O vacancy plus H close to the interface between monoclinic-phase HfO₂(001) and amorphous SiO₂, 2.0 Å from interface 1 on the amorphous SiO₂ side; r²SCAN (remark: one site in one model; a metastable level in HSE06; the passivant doesn't stay bonded at the defect; includes a wider rearrangement of the stack; the same calculation in HSE06 missed its lab check); Et − EV (+3/+2, m-HfO₂) 4.17 eV